Computed values

r2SCAN predicts that tetragonal BaCaSr2Zn in P4/mmm, tetragonal has a room-temperature resistivity of 83.5 μΩ-cm.
PBEsol predicts that tetragonal CuPd2Zn5 in I4/mmm, tetragonal has a room-temperature resistivity of 7.9 μΩ-cm.
r2SCAN predicts that hexagonal Ni2SbSn in P-6m2, hexagonal ((0001)-plane biaxial strain: +2.4%, cell clamped out of plane) has a room-temperature resistivity of 8.6 μΩ-cm.
PBEsol gives orthorhombic HfInPd in Cmcm, orthorhombic a room-temperature resistivity of 47.6 μΩ-cm.